Computed values

[HISS] V_O near the SiO2/Si0.5Ge0.5(001) interface, Si0.5Ge0.5 strained to Si, 5.7 Å into the amorphous SiO2 from interface 1, total charge 0, reaction: Si-Si + HF → Si-F + H-Si (remark: one path at one site in one model; the reactants have a lower arrangement; not checked against measurements): energy of the initial state relative to the neutral site alone and HF in the gas = 0.11 eV